Calculated properties

PbBi₃ in C2/m by r2SCAN+rVV10 → ħω_p,a 2.15 eV, b-axis plasma frequency 2.39 eV, ħω_p,c 1.99 eV, ħω_p (largest principal component) 2.39 eV
NaZn₂Bi₂ in P3̄m1 by r2SCAN+rVV10 → ħω_p,a 4.67 eV, b-axis plasma frequency 4.67 eV, ħω_p,c 0.96 eV, ħω_p (largest principal component) 4.67 eV